Ca2Ni3As (R-3m) by r2SCAN+rVV10 -> DOS near E_F (about ±0.2 eV) 0.539 states/eV per atom
Be2Si2P3Sb (C2) by GGA-PBEsol -> frequency of the lowest Γ-point optical mode (negative values denote imaginary frequencies) 128.2 cm⁻¹
GeSiC (P3m1), at 9 gigapascals by HSE -> DOS near E_F (about ±0.2 eV) 0.153 states/eV per atom
Cd6SeS3Te2 (C2), shear strain of +1.2% between the [100] and [010] directions by HSE -> computed E_gap 1.39 eV
WNb2Al (P4/mmm) by MS0 -> average volume per atom 16.7 A^3/atom
Sc6Al2CN (Fm-3m), uniaxial strain ε = +2.4% along [111] by GGA-PBEsol -> average volume per atom 17.5 A^3/atom
Mn3Ir (Pm-3n) by HSE (remark: not the ground state) -> DOS near E_F (about ±0.2 eV) 0.552 states/eV per atom, spin polarization around the Fermi energy -51.41 %, largest on-site spin moment 4.317 μ_B [expt.: Mn3Ir (phase not stated): ordered moment 2.6 μB (for Mn)]
W2C (tungsten semicarbide) (I4/mcm) by r²SCAN -> E_form 0.38 eV atom⁻¹ [expt.: W2C (P-3m1): formation enthalpy -26.4 kJ/mol (298 K)]
RhNi3 (I4/mmm), using the CoNi3 cell parameters by r2SCAN+rVV10 -> DOS near E_F (about ±0.2 eV) 0.966 states/eV per atom, Fermi-surface average of v_F 3.210 10⁵ m/s, spin polarization around the Fermi energy -59.81 %, largest on-site spin moment 0.811 μ_B
gray As (R-3m), -1% uniaxial strain along [11-20] by HSE06+D3(BJ) (remark: without LO-TO splitting) -> maximum zone-center phonon frequency (no LO-TO splitting) 266 cm⁻¹ [expt.: unstrained As (A7, R-3m): highest zone-centre phonon 257 cm⁻¹ (A1g mode, approximate, Raman spectroscopy)]
MgPt4ZnSb (P4/mmm) by PET-OMat-S (machine-learned potential) -> C44 51.30 GPa, ν_H 0.341, polycrystalline longitudinal sound velocity 3.948 km/s, transverse elastic wave velocity in the polycrystal 1.941 km/s, Debye temperature from elastic constants 251.2 K
HfMoInN (P-3m1) by GGA-PBEsol (remark: without LO-TO splitting) -> maximum zone-center phonon frequency (no LO-TO splitting) 551 cm⁻¹